Calculated properties

Crystal & Symmetry & System & Theory & Energy of formation [eV per atom] & experiment \\
\hline
nitrosonium hexafluorophosphate & P2$_1$, monoclinic & - & r²SCAN+rVV10 & -2.14 & - \\
α-CF4 & C2/c & - & optB86b-vdW & -1.93 & - \\
tungsten diarsenide & C2/m, monoclinic & - & r²SCAN+rVV10 & -0.09 & - \\
Sr$_2$MoO$_4$ & Immm, orthorhombic & - & r²SCAN+U & -2.76 & - \\
Mg2Pb & P42/mnm & - & hybrid DFT (HSE06) & 0.06 & Mg2Pb (fluorite, Fm-3m): formation enthalpy -52.7 kJ/mol (298 K) \\
ScAl(BO$_3$)$_2$ & R$\bar{3}$, rhombohedral & - & DFT (r2SCAN) & -3.12 & - \\
Ta$_2$Ir$_2$InSb & P$\bar{4}$m2, tetragonal & - & r²SCAN+rVV10 & -0.53 & - \\
alpha-silver aluminate & - & - & hybrid DFT (HSE06) & -2.03 & - \\
TiNb$_3$V$_7$Mo & P3m1, trigonal & - & DFT (r2SCAN) & -0.07 & - \\
tritin tetroxide & P4$_2$/mbc, tetragonal & - & DFT (r2SCAN) & -1.57 & - \\
Ba$_2$NiO$_4$ & I4/mmm, tetragonal & - & DFT (r2SCAN) & -2.09 & - \\
LiCu2VSe4 & P-42m & - & DFT (r2SCAN) & -0.70 & - \\
SmAgBi$_2$ & P4/nmm, tetragonal & - & DFT (r2SCAN) & -0.58 & - \\
Mg$_2$Pd$_3$O$_8$ & C2/m, monoclinic & - & r²SCAN+rVV10 & -1.30 & - \\
Sc$_2$TcBe & Fm$\bar{3}$m, cubic & - & DFT (r2SCAN) & -0.13 & - \\
Ca2CrVO6 & P21/c & - & r²SCANh & -2.93 & - \\
LaOTe & P4/nmm & - & DFT (LDA) & -2.52 & - \\
yttrium nitride & P6$_3$/mmc, hexagonal & - & hybrid DFT (HSE06) & -1.71 & YN (Fm-3m): formation enthalpy -71 kcal/mol (298 K) \\
La4Bi3 & I4/mmm & - & r²SCAN+rVV10 & -1.14 & - \\
chalcopyrite copper aluminum diselenide & I$\bar{4}$2d, tetragonal & - & DFT (r2SCAN) & -0.75 & - \\
Rb$_4$Hf$_4$Ge$_3$O$_{16}$ & P$\bar{4}$, tetragonal & - & r²SCANh & -2.73 & - \\
YP$_3$N$_6$ & Fdd2, orthorhombic & - & hybrid DFT (HSE06) & -0.84 & - \\
TiNbO4 & C2/m & - & r²SCAN+U & -3.08 & - \\
MgNiSc6O12 & R-3 & - & DFT (r2SCAN) & -3.32 & - \\
face-centered cubic zirconium & - & nonmagnetic calculation & DFT (r2SCAN) & 0.07 & - \\
terbium antimonide & P6$_3$/mmc, hexagonal & nonmagnetic calculation & r²SCAN+rVV10 & -1.36 & - \\
Na$_4$In$_3$AlTe$_8$ & Cc, monoclinic & - & r²SCAN+rVV10 & -0.73 & - \\
ordered Ga$_{0.5}$Al$_{0.5}$Sb & P$\bar{4}$m2, tetragonal & - & r²SCAN+rVV10 & -0.21 & - \\
CsGaSCl2 & Pnma & - & hybrid DFT (HSE06) & -1.52 & - \\
MgI & P63/mmc & - & r²SCAN+rVV10 & -0.70 & - \\
K2CdBr2Cl2 & Ama2 & - & r²SCAN+rVV10 & -1.72 & - \\
BaGeSe2 & Cc & - & r²SCAN+rVV10 & -1.27 & - \\